First-principles data

Zn4Li10O9 in P42/nmc, no. 137 (ε_biax = +1.5% in the (001) plane) was studied in SG4, where its mean electron mass equals 0.48 m_e. Within DFT-LDA, SnHfSr2Se6 in P4mm, no. 99 (remark: doubtful: it includes the strain energy of another functional's geometry) is found to have an energy of formation of -1.14 eV/atom. Within r²SCAN, Ca2AlTaO6 in Fm-3m is found to have an energy of formation of -3.36 eV/atom. Within HSE, SnKCs2OF5 in I4mm, no. 107 (uniaxial strain ε = -1.6% along [110]) is found to have a theoretical band gap of 4.74 eV. ordered AlP0.2As0.6Sb0.2 in Imm2, no. 44 (40% unlike-species pairs, Imm2 ordering) was studied in DD-RSH-CAM, where its theoretical band gap equals 1.74 eV. orthorhombic-I HfO2 in Pbca (+3% shear strain between [001] and [010]) was studied in r²SCAN, where its hole mass (harmonic mean over directions) equals 2.142 m_e, its energy relative to the unstrained cell equals 4.382 meV/atom and its shear stress equals 4.285 GPa. Within BEEF-vdW, CdK2Rb2P2 in R-3m, no. 166 is found to have an energy of formation of -0.35 eV/atom. Within r²SCAN, Pd2Mn in C2/m, no. 12 is found to have a lattice constant a of 8.468 Å, a lattice constant b of 3.996 Å, a lattice constant c of 5.473 Å, a density of 9.915 g/cm³, a mean distance to the nearest neighbour of 2.703 Å and a β of the conventional cell of 104.4 °. ScRhGeAl4 in P4/mmm, no. 123 was studied in r²SCAN, where its energy of formation equals -0.62 eV/atom. SnSTe in P2/m was studied in GGA-PBEsol (remark: doubtful: it includes the strain energy of another functional's geometry), where its energy of formation equals -0.22 eV/atom. Within GGA-PBEsol, PtZr7Si8 in Cm, no. 8 is found to have an energy of formation of -0.86 eV/atom. Hf4CN in Cmmm was studied in optB88-vdW, where its density of states within about 0.2 eV of the Fermi level equals 0.510 states/eV per atom. Within MACE-MPA-0 (machine-learned potential), Lu2Si2O7 in Fd-3m, no. 227 is found to have a longitudinal speed of sound in a polycrystal of 6.967 km/s, a transverse speed of sound in a polycrystal of 3.893 km/s and an elastic Debye temperature of 601.0 K. SnIn5Ru6 in Cmmm, no. 65 (ε_biax = +2% in the (001) plane) was studied in v2-sregTM, where its density of states within about 0.4 eV of the Fermi level equals 0.977 states/eV per atom. Within GW (G0W0 from r²SCAN), ordered Mg0.8Zn0.2S in R3m, no. 160 (uniaxial strain ε = -0.75% along [11-20]) is found to have a theoretical smallest direct gap of 4.453 eV. ordered Cd0.25Zn0.75O in R-3m, no. 166 (ε_biax = -1% in the (0001) plane) was studied in GGA-PBEsol (remark: doubtful: the gap is so narrow that the bands may be inverted), where its mean electron mass equals 0.15 m_e.